- monoclinic Nb3W3Mo in Cm, neutral tungsten vacancy defect (site 1 of 3), 28-atom supercell, referenced to the pure elements: PBEsol defect formation enthalpy ΔH_f 3.9 eV
- tetragonal TiV4Mo3 in P4/mmm, neutral antisite titanium on the vanadium sublattice, 32-atom supercell, referenced to the pure elements: rMS-RPBEl (remark: doubtful: it includes the strain energy of another functional's geometry) defect formation enthalpy ΔH_f 0.2 eV
- hexagonal SnGe in P-6m2, neutral tin vacancy defect (site 2 of 3), Ge-rich environment, 36 atoms per supercell: SOGGA (remark: doubtful: it includes the strain energy of another functional's geometry) defect formation enthalpy ΔH_f 2.1 eV
- TaNbAl2 in P4/mmm, neutral Nb vacancy, 32-atom cell, from the pure elements: TM defect formation enthalpy ΔH_f 2.1 eV
- monoclinic ZrCu7Al5 in Cm, neutral antisite zirconium on the aluminum sublattice (next to 5 Al, 8 Cu and 1 Zr), 26-atom supercell, referenced to the pure elements: LDA (remark: doubtful: it includes the strain energy of another functional's geometry) defect formation enthalpy ΔH_f 0.6 eV
- tetragonal BaCa3Se4 in P4/mmm, neutral calcium vacancy defect (site 2 of 2), 32-atom supercell, referenced to the pure elements: r2SCAN+D3(BJ)-ATM (remark: doubtful: it includes the strain energy of another functional's geometry) defect formation enthalpy ΔH_f 7.1 eV
- trigonal Y3RhAl3Sn2 in P31m, neutral interstitial yttrium, 27-atom supercell, referenced to the pure elements: HSE06 (remark: doubtful: it includes the strain energy of another functional's geometry) defect formation enthalpy ΔH_f 3.5 eV
- alpha-niobium dioxide, neutral niobium vacancy defect (site 2 of 2), Nb-rich environment, 48 atoms per supercell: HSE06 (remark: doubtful: it includes the strain energy of another functional's geometry) defect formation enthalpy ΔH_f 3.7 eV